Simulation summary

Formula	Space group	Functional	Result
In3Ga2Al3P7N	Cm	GGA-PBEsol	theoretical density 4.004 g cm⁻³; average nearest-neighbor distance 2.287 angstrom; unit-cell edge length a 25.58 angstrom; unit-cell edge length b 3.863 angstrom; cell length c 6.698 angstrom; β (conventional cell) 94.37 °
Mg2GaAl3O8	R-3m	GGA-PBEsol	theoretical density 3.978 g cm⁻³; average nearest-neighbor distance 1.934 angstrom; unit-cell edge length a 5.759 angstrom; cell length c 14.27 angstrom; average distance d_avg from Mg to the 4 nearest atoms 1.953 angstrom
HfTiZr2Si4O16	C2	GGA-PBE	theoretical density 5.480 g cm⁻³; average nearest-neighbor distance 1.738 angstrom; unit-cell edge length a 6.680 angstrom; unit-cell edge length b 10.55 angstrom; cell length c 6.680 angstrom; β (conventional cell) 90.02 °
ordered Si0.25Ge0.75O2	P3m1	GGA-PBE	theoretical density 2.501 g cm⁻³; average nearest-neighbor distance 1.693 angstrom; unit-cell edge length a 5.594 angstrom; cell length c 9.163 angstrom; average distance d_avg from Si to the 4 nearest atoms 1.636 angstrom; average distance d_avg from Ge to the 4 nearest atoms 1.741 angstrom